DFT results

TASK run on an N dangling bond (backed by three Ga) near the interface of HfO2 on GaN(0001), 1.2 Å into the GaN from interface 2, the N face, (000-1), of GaN against HfO2 (remark: one site in one model; shallow levels aren't counted) finished: stable charge with the Fermi level at the VBM of GaN = 0.00 e, stable charge with the Fermi level at the CBM of GaN = -1 e
HISS run on an N vacancy near the interface of Si3N4 on the polar faces of GaN, 1.4 Å into the GaN from interface 1, the Ga face, (0001), of GaN against Si3N4, at a site bonded to 4 Ga (remark: one site in one model; shallow levels aren't counted) finished: stable charge with the Fermi level at the VBM of GaN = 3 e, stable charge with the Fermi level at the CBM of GaN = -1 e
TASK run on V_N defect in the interface region of Al2O3 on GaN(0001), in the GaN, 1.5 Å away from interface 1 with Al2O3, gallium face (0001) (remark: one site in one model; shallow levels aren't counted; the defect moves or rebonds away from this site; includes a wider rearrangement of the stack) finished: stable charge with the Fermi level at the VBM of GaN = 3 e, stable charge with the Fermi level at the CBM of GaN = -1 e
HSE06 run on an N dangling bond (backed by three Ga) near the interface of SiO2 on the polar faces of GaN, 1.0 Å into the GaN from interface 2, the N face, (000-1), of GaN against SiO2 (remark: one site in one model; shallow levels aren't counted) finished: stable charge with the Fermi level at the VBM of GaN = 0.00 e, stable charge with the Fermi level at the CBM of GaN = -1 e